Calculated properties

At the GGA-PBEsol level, Ni1 Sc2 (Fd-3m) shows a formation enthalpy of -0.36 eV per atom. According to SCAN+rVV10, Nb1 Pd1 (P4/mmm) has a formation enthalpy of -0.36 eV per atom.